{"formula": "wurtzite cadmium(II) selenide", "sg": "P6₃mc, No. 186", "case": "+1.6% (11-20) biaxial strain, out-of-plane dimension fixed", "xc": "bond-order (force field)", "strain energy [meV per atom]": 5.267, "direction-averaged in-plane stress σ_ip (positive for tension) [GPa]": 1.841}
{"formula": "Cu₂Ni", "sg": "I4/mmm, No. 139", "xc": "revPBE", "calculated band gap [eV]": 0.00}